Calculations on Pm-3m VIr3(100) on Pnma Ni2Si(001) with r2SCAN+rVV10 yield a W<sub>sep</sub> of 4.98 J m-2, a shortest nearest-neighbour distance across the interface of 2.19 Å and an interfacial contact potential of 0.60 eV.

With HSE06 hybrid DFT, we obtain for zinc substitution for gallium at the NiAl(001)/GaAs(001) interface (1.56×10¹⁴ per cm²) (remark: a nearly equal site gives another shift; a coarse k-mesh; a lone dopant may differ; an idealized interface; the same calculation in r2SCAN failed its lab check on Si and Ge) an electron Schottky barrier height shift, doped minus undoped of 0.05 eV.

Calculations on Pm-3m YAg(100) on P-4m2 AlGaAs2(001) [zincblende (100)] with r2SCAN+rVV10 (remark: this method failed a lab check: work of separation) yield a W<sub>sep</sub> of 2.33 J m-2.

With r2SCAN meta-GGA, we obtain for Bi substituting for Ge or Si at the Ge/Si(111) heterointerface (1.95×10¹⁴ per cm²) an impurity energy at the interface relative to the Si interior of 0.01 eV, an impurity energy at the interface relative to the Ge interior of -0.19 eV and a partitioning energy (bulk Ge minus bulk Si) of 0.19 eV.

With r2SCAN meta-GGA, we obtain for a largely disordered SrW electrode on a-HfO<sub>2</sub> (remark: a learned potential made the glass) a metal work function after separation from the dielectric of 2.761 eV and a work of separation W<sub>sep</sub> without relaxation of 3.271 J m-2.

Calculations on the BiAl0.25Sc0.75O3/K0.5Na0.5NbO3 heterojunction on a (001) PrScO3 substrate with a dielectric-dependent hybrid with spin–orbit coupling yield a valence band offset (BiAl<sub>0.25</sub>Sc<sub>0.75</sub>O<sub>3</sub> relative to K<sub>0.5</sub>Na<sub>0.5</sub>NbO<sub>3</sub>) of 0.486 eV, a computed E<sub>g</sub>(BiAl<sub>0.25</sub>Sc<sub>0.75</sub>O<sub>3</sub>) of 3.201 eV and a computed E<sub>g</sub>(K<sub>0.5</sub>Na<sub>0.5</sub>NbO<sub>3</sub>) of 2.875 eV.

With HSE06 with r2SCAN's spin-orbit shift, we obtain for the SnSe<sub>2</sub>/HfSSe vdW heterojunction a computed E<sub>g</sub>(HfSSe) of 1.411 eV and a computed E<sub>g</sub>(SnSe<sub>2</sub>) of 1.452 eV.

With r2SCAN+rVV10, we obtain for a cubic TaIr<sub>3</sub>(110)/monoclinic ScAl<sub>3</sub>N<sub>4</sub>(010) [wurtzite (11-20)] stack a shortest nearest-neighbour distance across the interface of 1.95 Å and an interface dipole of 1.09 eV.

With r2SCAN+rVV10, we obtain for a monoclinic TiS<sub>3</sub>(001)/rhombohedral Ga<sub>7</sub>Te<sub>10</sub>(01-12) stack a W<sub>sep</sub> of 0.33 J m-2, a shortest nearest-neighbour distance across the interface of 2.40 Å and an interface dipole of 0.74 eV.

Calculations on a La/GaP(110) Schottky junction with r2SCAN with HSE06 band edges (remark: this method failed a lab check: a barrier's change between two contacts on one III–V crystal; this method failed a lab check: a barrier's change between two nitrides or other such compounds on Si or Ge) yield an electron Schottky barrier of 0.99 eV and a hole Schottky barrier of 1.25 eV.

Calculations on Pm-3m VIr3(111) on P63/mmc Nb2GaC(0001) with r2SCAN+rVV10 yield a W<sub>sep</sub> of 5.91 J m-2, a shortest nearest-neighbour distance across the interface of 2.54 Å and an interfacial contact potential of 0.68 eV.

With r2SCAN+rVV10 with HSE06 band edges, we obtain for the WSe<sub>2</sub>/PtSe<sub>2</sub> vdW heterojunction a conduction band offset (WSe<sub>2</sub> relative to PtSe<sub>2</sub>) of 0.523 eV.

Calculations on the a-Ba<sub>0.6</sub>Si<sub>0.4</sub>O<sub>1.4</sub>/Ge<sub>7</sub>Sn interface with dielectric-dependent PBE0 (remark: a learned potential made the glass; this method failed its lab check) yield a computed band-gap energy of the gate insulator of 6.279 eV.

With r2SCAN with hybrid band edges, we obtain for the a-Ta<sub>0.6</sub>Nb<sub>0.4</sub>O<sub>2.5</sub>/4H-SiC interface (remark: a learned potential made the glass) a hole tunneling barrier of 2.084 eV.

With r2SCAN+rVV10, we obtain for a trigonal Hf<sub>2</sub>N<sub>2</sub>S(0001)/monoclinic As<sub>2</sub>Te<sub>3</sub>(001) stack a W<sub>sep</sub> of 0.42 J m-2, a shortest nearest-neighbour distance across the interface of 1.96 Å and an interface dipole of 0.09 eV.

Calculations on a trigonal ZrS<sub>2</sub>(0001)/cubic CdTe(110) junction with r2SCAN+rVV10 with HSE06 band edges yield a valence band offset (ZrS<sub>2</sub> relative to CdTe) of -1.33 eV and a conduction band offset (ZrS<sub>2</sub> relative to CdTe) of -0.95 eV.

With r2SCAN+rVV10 with HSE06 band edges, we obtain for a stannite Cu<sub>2</sub>CdSnTe<sub>4</sub>(001)/monoclinic As<sub>2</sub>Se<sub>3</sub>(010) junction a valence band offset (Cu<sub>2</sub>CdSnTe<sub>4</sub> relative to As<sub>2</sub>Se<sub>3</sub>) of 1.09 eV and a conduction band offset (Cu<sub>2</sub>CdSnTe<sub>4</sub> relative to As<sub>2</sub>Se<sub>3</sub>) of -0.37 eV.

With r2SCAN+rVV10 with HSE06 band edges, we obtain for a tetragonal CuAlSe<sub>2</sub>(110)/tetragonal ZnGeP<sub>2</sub>(110) junction (remark: not checked against measurements) a valence band offset (CuAlSe<sub>2</sub> relative to ZnGeP<sub>2</sub>) of -0.33 eV and a conduction band offset (CuAlSe<sub>2</sub> relative to ZnGeP<sub>2</sub>) of 0.11 eV.

With r2SCAN+rVV10, we obtain for a L12 ThRh<sub>3</sub>(110)/monoclinic TiS<sub>3</sub>(001) stack (remark: this method failed a lab check: work of separation) a W<sub>sep</sub> of 2.24 J m-2.

Calculations on amorphous MgSiO3 on monolayer WSe2 with dielectric-dependent PBE0 (remark: a learned potential made the glass; this method failed its lab check) yield a computed band-gap energy of the gate insulator of 7.860 eV.

Calculations on the Al<sub>x</sub>Ga<sub>1−x</sub>Sb (x = 0.125)/In<sub>0.0625</sub>Al<sub>0.25</sub>Ga<sub>0.6875</sub>Sb heterojunction on a (001) GaSb substrate with HSE06 with spin–orbit coupling yield a conduction band offset (In<sub>0.0625</sub>Al<sub>0.25</sub>Ga<sub>0.6875</sub>Sb relative to Al<sub>0.125</sub>Ga<sub>0.875</sub>Sb) of 0.101 eV, a valence band offset (Al<sub>0.125</sub>Ga<sub>0.875</sub>Sb relative to In<sub>0.0625</sub>Al<sub>0.25</sub>Ga<sub>0.6875</sub>Sb) of 0.027 eV, a computed E<sub>g</sub>(Al<sub>0.125</sub>Ga<sub>0.875</sub>Sb) of 0.716 eV and a computed E<sub>g</sub>(In<sub>0.0625</sub>Al<sub>0.25</sub>Ga<sub>0.6875</sub>Sb) of 0.844 eV.

Calculations on F-43m ZnTe(100) on Amm2 BaTiO3(100) with r2SCAN+rVV10 yield a W<sub>sep</sub> of 0.65 J m-2, a shortest nearest-neighbour distance across the interface of 2.06 Å and an interface dipole of 0.93 eV.

With r2SCAN+rVV10, we obtain for the Pb(111)–YVO<sub>4</sub>(110) interface an interfacial separation of 2.68 Å.

With r2SCAN+rVV10, we obtain for P63/mmc InSe(0001) on Pnma Sr2Si(100) a W<sub>sep</sub> of 0.58 J m-2, a shortest nearest-neighbour distance across the interface of 3.10 Å and an interface dipole of 1.93 eV.